Simulation summary

Compound	Symmetry	Case	Theory	Remark	Result
Zr₄RuPt₃Si₄ (zirconium ruthenium platinum silicide)	Pm, #6	uniaxially strained by +1% along [010]	PBE	-	electronic density of states near the Fermi level (within about 0.4 eV) 0.521 states/eV per atom; E_strain 1.012 meV per atom; uniaxial tensile stress (negative in compression) 1.890 GPa
SiSb₂	Pa-3, #205	-	PBE	-	electronic density of states near the Fermi level (within about 0.4 eV) 0.413 states/eV per atom
CoNiSi₄ (cobalt nickel silicide)	C2/m, #12	uniaxially strained by -3.6% along [100]	PBE	-	electronic density of states near the Fermi level (within about 0.4 eV) 0.179 states/eV per atom
Sr₃ZrOsO₇ (strontium zirconium osmium oxide)	I4mm, #107	-	r²SCAN+rVV10	-	electronic density of states near the Fermi level (within about 0.4 eV) 0.172 states/eV per atom; spin polarisation in the vicinity of the Fermi level -45.07 %
W2CrO9	P4/mmm	-	r2SCAN	-	electronic density of states near the Fermi level (within about 0.4 eV) 0.354 states/eV per atom; largest local magnetic moment (spin contribution) 1.470 μB
NbW₃S₈ (niobium tungsten sulfide)	P6₃/mmc, #194	-	LDA	-	electronic density of states near the Fermi level (within about 0.4 eV) 0.251 states/eV per atom
IrMn intermetallic	P4/mmm, #123	-	TPSS	doubtful: the run may have ended in a false, metastable or unconverged electronic or spin state	electronic density of states near the Fermi level (within about 0.4 eV) 0.980 states/eV per atom; largest local magnetic moment (spin contribution) 2.573 μB
TiVC₂ (titanium vanadium carbide)	R-3m, #166	-	PBE	-	electronic density of states near the Fermi level (within about 0.4 eV) 0.418 states/eV per atom
Hf₄S₅SeTe₂	P3m1, #156	lattice fixed to that of Mo₄S₅SeTe₂	PBE	doubtful	electronic density of states near the Fermi level (within about 0.4 eV) 0.532 states/eV per atom
HgS (mercury sulfide)	I4/mmm, #139	-	LDA	-	electronic density of states near the Fermi level (within about 0.4 eV) 0.385 states/eV per atom
Sn₂Hg₄Se₃Te₃	Cm, #8	-	PBE	-	electronic density of states near the Fermi level (within about 0.4 eV) 0.266 states/eV per atom
Ta₄Nb₃C₇ (tantalum niobium carbide)	R3m, #160	-	r²SCAN+rVV10	-	electronic density of states near the Fermi level (within about 0.4 eV) 0.318 states/eV per atom
Cu2SSe	P3m1	-	revPBE	-	electronic density of states near the Fermi level (within about 0.4 eV) 0.308 states/eV per atom
FePt₂Ni intermetallic	Cmmm, #65	(001) biaxial strain, ε = -1%	PBEsol	-	electronic density of states near the Fermi level (within about 0.4 eV) 1.170 states/eV per atom; largest local magnetic moment (spin contribution) 2.933 μB; E_strain 3.537 meV per atom; average in-plane stress (tensile positive) -4.263 GPa
Mn₂NCl	Pm, #6	-	r²SCAN+rVV10	-	electronic density of states near the Fermi level (within about 0.4 eV) 0.241 states/eV per atom; largest local magnetic moment (spin contribution) 3.744 μB
bct Sn	I4/mmm, #139	-	PW91	-	electronic density of states near the Fermi level (within about 0.4 eV) 0.566 states/eV per atom
spinel FeCr₂S₄	Fd-3m, #227	(001) biaxial strain, ε = -1%	PBE	not the ground state; doubtful	electronic density of states near the Fermi level (within about 0.4 eV) 0.657 states/eV per atom; spin polarisation in the vicinity of the Fermi level -37.90 %
Cr₂MoO₉ (chromium molybdenum oxide)	P-3m1, #164	-	SCAN	-	electronic density of states near the Fermi level (within about 0.4 eV) 0.479 states/eV per atom
W₃NbS₄Te₄	Pm, #6	(010) biaxial strain, ε = -1.2%	optB86b-vdW	-	electronic density of states near the Fermi level (within about 0.4 eV) 0.347 states/eV per atom
Mo3Ru3Al5	Cm	-1.2% biaxial strain in the (001) plane	PBEsol	-	electronic density of states near the Fermi level (within about 0.4 eV) 0.713 states/eV per atom; E_strain 3.308 meV per atom; average in-plane stress (tensile positive) -3.120 GPa
NaYPd₁₀ intermetallic	P6/mmm, #191	-	LDA	-	electronic density of states near the Fermi level (within about 0.4 eV) 0.822 states/eV per atom
BiVS₄ (bismuth vanadium sulfide)	P-6m2, #187	nonmagnetic calculation	MS2	doubtful	electronic density of states near the Fermi level (within about 0.4 eV) 0.678 states/eV per atom
Ti₂Pt₃Se₁₀ (titanium platinum selenide)	P-3m1, #164	under biaxial strain of +2.4% in the (0001) plane, other dimensions fixed	GFN1-xTB (tight binding)	-	electronic density of states near the Fermi level (within about 0.4 eV) 0.831 states/eV per atom; E_strain 8.542 meV per atom; average in-plane stress (tensile positive) 3.053 GPa
Hf₂WVO₈ (hafnium tungsten vanadium oxide)	Cmmm, #65	-	WC	-	electronic density of states near the Fermi level (within about 0.4 eV) 0.471 states/eV per atom; spin polarisation in the vicinity of the Fermi level 68.48 %; largest local magnetic moment (spin contribution) 2.121 μB
TaW3Se8	Pmm2	-	PBEsol	doubtful	electronic density of states near the Fermi level (within about 0.4 eV) 0.258 states/eV per atom
Au₄Ag₅Sn₃ intermetallic	P3m1, #156	lattice fixed to that of Ni₄Ag₅Sn₃	PBEsol	-	electronic density of states near the Fermi level (within about 0.4 eV) 0.222 states/eV per atom
Ca₂OsO₄ (calcium osmium oxide)	Cmce, #64	-	PBEsol	-	electronic density of states near the Fermi level (within about 0.4 eV) 0.416 states/eV per atom; spin polarisation in the vicinity of the Fermi level -5.66 %; largest local magnetic moment (spin contribution) 0.345 μB
Co₆HfSiGe₅	P6mm, #183	-	SCAN	-	electronic density of states near the Fermi level (within about 0.4 eV) 0.488 states/eV per atom
In8WSSe6	P3m1	-	rVV10	-	electronic density of states near the Fermi level (within about 0.4 eV) 0.323 states/eV per atom
TiNbN₂ (titanium niobium nitride)	C2/m, #12	(001) biaxial strain, ε = -1%	PBE	-	electronic density of states near the Fermi level (within about 0.4 eV) 0.422 states/eV per atom
CoNi₇Ge₄Si₄	Pm, #6	under biaxial strain of +2% in the (010) plane, other dimensions fixed	LDA	-	electronic density of states near the Fermi level (within about 0.4 eV) 0.336 states/eV per atom
ScB3N4	Amm2	on the lattice of AlB3N4	LDA	-	electronic density of states near the Fermi level (within about 0.4 eV) 0.138 states/eV per atom